Computed values

| Compound | Symmetry | Method | Calculated energy band gap [eV] | expt. |
|---|---|---|---|---|
| B4 Ir2 La2 Rh3 | Fmmm, orthorhombic | r2SCAN meta-GGA | 0.0 | - |
| Fe2 Se3 | Pmmn, orthorhombic | HSE06 hybrid DFT | 1.5 | - |
| PbSe | R-3 | r2SCAN+rVV10 | 1.4 | PbSe (Fm-3m): band gap 0.27 eV (approximate) |
| LaPtGa | P-62m | r2SCAN meta-GGA | 0.0 | - |